First-principles data

silicon ditelluride (space group C2/c), temperature: 600, bands: hse06, carriers: electrons, doping: 19 by perturbation theory (r2SCAN) -> ε∞ used in AMSET 9.2
chalcopyrite cadmium silicon phosphide, temperature: 300, mass of: Cd, mass: 48.0 by Boltzmann equation in r2SCAN+rVV10, with Cd's mass set to 48 -> average lattice thermal conductivity at 300 K (BTE, r2SCAN) with the atomic mass of one element changed 19.18 W/m·K, largest eigenvalue of κ_lat (r2SCAN, phonon BTE, T = 300 K, one element's mass altered) 19.31 W/m·K, κ_lat along the lowest-conductivity axis (T = 300 K, BTE, r²SCAN, mass of one atomic species changed) 18.94 W/m·K, κ_lat anisotropy ratio (max/min) at 300 K from the r2SCAN phonon BTE with mass substitution on a single element 1.02, mean phonon thermal conductivity of the isotopically pure crystal at 300 K from the Boltzmann transport equation in r2SCAN, with the mass of one element altered 19.46 W/m·K, mean phonon Γ/ω at 300 K (r2SCAN BTE, atomic mass of one species altered) 0.77 %
Sb2SeCl (space group R-3m) by DFT-HSE06 -> calculated E_gap 0.00 eV
Hf2Ni (space group I4/mcm), (001) surface, no spin by DFT-r2SCAN -> E_surf 2.18 J/m^2